{"formula": "Ir Σ5 (001) twist GB (fcc) with Cl", "case": "solute swapped for an Ir atom 0.6 Å from the plane of the boundary, one per 0.74 nm² of boundary area", "xc": "r2SCAN", "remark": "this method missed its lab check", "E_seg relative to a substitutional site in bulk Ir (negative if bound) [eV]": -2.05}